Simulation summary

reaction Rh(acac)3* + O* → Rh(acac)2* + CH3C(O)2CHC(CH3)O* on Rh(111) precovered with 5.1 O per nm², 1.57 nm² cell, acac: acetylacetonate | r2SCAN+rVV10//rev-vdW-DF2 (remark: the same calculation in rev-vdW-DF2 missed its lab check on clean surfaces' barriers; the barrier may be too low, as DFT didn't follow the whole path; DFT didn't follow the whole path; the slab's lower magnetic state isn't used) | ΔE‡ from the separately adsorbed reactants: 1.87 eV
adsorbed NH2 + adsorbed O → adsorbed NH + adsorbed OH on Al-terminated Al3Ta(110) | RPBE//rev-vdW-DF2 | ΔE‡ from the separately adsorbed reactants: 1.04 eV
the reaction Mo(CH2CHCH2)Cp(CO)2* + O* → Mo(CH2CCH2)Cp(CO)2* + OH* on Mo(111) | optB88-vdW//rev-vdW-DF2 (remark: the same calculation in rev-vdW-DF2 missed its lab check) | ΔE‡ from the separately adsorbed reactants: 0.92 eV
adsorbed Ta(CH3)2 + adsorbed H → adsorbed Ta(CH3) + adsorbed CH4 on Si-terminated TaSi2(10-12) | RPBE//rev-vdW-DF2 | ΔE‡ from the separately adsorbed reactants: 0.67 eV